Simulation summary

According to PBEsol, CoAu (P4/mmm, tetragonal) has a density of states within about 0.4 eV of the Fermi level of 1.294 states/eV per atom, a spin polarisation near the Fermi level of -77.54 %, a largest spin moment on one atom of 1.708 μB and an energy of mixing from Au and Co in the Fm-3m structure of 249.7 meV/atom.
At the PW91 level, Pd (remark: doubtful) shows a density of states within about 0.4 eV of the Fermi level of 1.673 states/eV per atom.
According to PBEsol, a neutral phosphorus-site vacancy (V_P) in In4NPAs2 (R3m, rhombohedral) (calculated in a cell of 32 atoms) has a density of states within about 0.4 eV of the Fermi level of 0.160 states/eV per atom.
According to r2SCAN, Zr2InN (P63/mmc) has a density of states within about 0.4 eV of the Fermi level of 0.392 states/eV per atom.
At the PBE level, a neutral Ti vacancy in TiNbCN (P4/mmm) (32-atom cell) shows a density of states within about 0.4 eV of the Fermi level of 0.378 states/eV per atom.
According to LDA, RuNiSi4 (P4/mmm) has a density of states within about 0.4 eV of the Fermi level of 0.352 states/eV per atom.
At the PBEsol level, platinum on the palladium site (Pt_Pd) in Co3Pd (P-6m2, hexagonal) (x_Pt = 11.1%) shows a density of states within about 0.4 eV of the Fermi level of 0.988 states/eV per atom, a spin polarisation near the Fermi level of -59.92 %, a net spin moment of the cell of 47.95 μB and a largest spin moment on one atom of 1.737 μB.
At the PBE level, aluminum on the ruthenium site (Al_Ru) in rutile RuO2 (1/8 substitution) shows a density of states within about 0.4 eV of the Fermi level of 0.683 states/eV per atom.